Computed values

With isotropic Eliashberg theory in r2SCAN, we obtain for ZrAl2B4 (space group No. 71) an isotropic Eliashberg Tc (r2SCAN) of 6.1 K.